The densely packed, square-faceted A step on the (111) facet of Ni (space group Fm3̄m) (no reconstruction, monolayer-high) was studied in RPBE on rescaled PBEsol geometries (remark: not checked against measurements; fitted to a few narrow terraces), where its inverse-square step repulsion constant A (A/w² contribution to the step energy per length at separation w) equals 86 meV Å.
The [11̄2] step on the (110) surface of Ir (space group Fm3̄m) (no reconstruction, monolayer-high) was studied in LDA on rescaled PBEsol geometries (remark: not checked against measurements; not converged with the slab's thickness or the k-mesh; not resolved from the numerical error), where its inverse-square step repulsion constant A (A/w² contribution to the step energy per length at separation w) equals 487 meV Å.